| Crystal | Symmetry | System | Method | Result |
|---|---|---|---|---|
| Co$_{3}$AuSb$_{12}$ | R$\bar{3}$ | - | HSE06 with spin-orbit coupling | signed inversion gap at the HSE06 level (positive if normal, negative if inverted) -1.26 eV; HSE06+SOC band gap 0.00 eV |
| Sc$_{3}$SbTe$_{3}$ | Pm$\bar{3}$m | temperature: 300 | Boltzmann equation in r2SCAN+rVV10 | mean relative phonon linewidth at 300 K (BTE, r2SCAN) 1.24 %; off-diagonal share of the lattice thermal conductivity at 300 K from r2SCAN Boltzmann transport 2.68 % |